First-principles data

One impact of a neutral 50 eV Ar atom on rearranged form of amorphous SiO2 with F (incident along the normal, aimed at a point 0.1 Å from the highest Si atom, on a line that passes 0.89 Å from F 0.8 Å above the top and 0.10 Å from Si 0.4 Å below the top, slab at 0 K, depths below the host's highest atom, negative above it) was studied in r2SCAN molecular dynamics (remark: one trajectory, not a mean; a learned potential made the glass), where its potential energy change at 0.8 fs equals -0.01 eV, its potential energy change at 5 fs equals 0.11 eV, its potential energy change at 9.2 fs equals 1.59 eV, its potential energy change at 13.6 fs equals 9.08 eV, its potential energy change at 18.7 fs equals 10.74 eV and its potential energy change at 24.7 fs equals 15.69 eV.
One impact of a neutral 50 eV Ar atom on Ge(100)-(2×1), with one Cl on each dimer atom (incident along the normal, aimed at a point 0.1 Å from the middle of the widest gap between the top atoms, on a line that passes 0.09 Å from Ge 2.6 Å below the top and 1.91 Å from Ge 4.0 Å below the top, slab at 0 K, depths below the host's highest atom, negative above it) was studied in r2SCAN molecular dynamics (remark: one trajectory, not a mean), where its potential energy change at 0.8 fs equals -0.03 eV, its potential energy change at 5 fs equals 0.05 eV, its potential energy change at 9.2 fs equals 0.37 eV, its potential energy change at 13.4 fs equals 0.89 eV, its potential energy change at 17.6 fs equals 1.09 eV and its potential energy change at 21.9 fs equals 0.77 eV.
The recoil ejection of Hf from the surface of hydroxylated monoclinic HfO$_{2}$(-111) with 2.3 singly coordinated and 2.3 bridging OH groups per nm² (kick along the outward normal to the Hf atom, which has 6 Hf-O bonds to the surface and lies 2.28 Å below the highest atom, 1.31 nm² cell at 0 K, one trajectory after a recoil of 22.24 eV) was studied in r2SCAN molecular dynamics (remark: may be off, as the trajectory didn't conserve energy well), where its potential energy change at 11.8 fs equals 2.10 eV, its potential energy change at 22.3 fs equals 4.71 eV, its potential energy change at 34.3 fs equals 7.22 eV, its potential energy change at 49.3 fs equals 9.00 eV, its potential energy change at 65.8 fs equals 11.23 eV and its potential energy change at 85.3 fs equals 13.09 eV.
The recoil ejection of N from the surface of initially adsorbate-free Cu(110) slab with N added at an areal density of 2.8 nm⁻² (kick along the outward normal to the N atom, which has 4 N-Cu bonds to the surface and lies 0.02 Å below the highest atom, 0.72 nm² cell at 0 K, one trajectory after a recoil of 5.247 eV) was studied in r2SCAN molecular dynamics, where its potential energy change at 6.47 fs equals 0.65 eV, its potential energy change at 13.75 fs equals 1.99 eV, its potential energy change at 21.32 fs equals 3.22 eV, its potential energy change at 34.54 fs equals 4.04 eV, its potential energy change at 51.32 fs equals 4.44 eV and its potential energy change at 76.58 fs equals 4.87 eV.
One impact of a neutral 50 eV Ar atom on (100)-oriented Si slab with a 2×1 reconstruction and every dimer atom singly terminated by Br (incident at 30° from the normal, on a line that passes 1.79 Å from Br 2.1 Å above the top and 1.40 Å from Si at the top, slab at 0 K, depths below the host's highest atom, negative above it) was studied in r2SCAN molecular dynamics (remark: one trajectory, not a mean), where its potential energy change at 0.8 fs equals -0.01 eV, its potential energy change at 5 fs equals 0.02 eV, its potential energy change at 9.2 fs equals 0.34 eV, its potential energy change at 13.4 fs equals 1.82 eV, its potential energy change at 17.7 fs equals 5.10 eV and its potential energy change at 22.2 fs equals 6.53 eV.
The recoil ejection of GeH from the surface of Si0.5Ge0.5(100), with OH on each dimer's Si and H on its Ge, on alternate sides of the row (kick along the outward normal to the group GeH as a whole, which has 3 Ge-Si bonds to the surface and whose Ge lies 2.14 Å below the highest atom, 1.22 nm² cell at 0 K, one trajectory after a recoil of 8.597 eV) was studied in r2SCAN molecular dynamics, where its potential energy change at 11.8 fs equals 0.98 eV, its potential energy change at 23.8 fs equals 2.74 eV, its potential energy change at 37.3 fs equals 4.36 eV, its potential energy change at 56.15 fs equals 5.29 eV, its potential energy change at 81.43 fs equals 6.03 eV and its potential energy change at 112.32 fs equals 6.31 eV.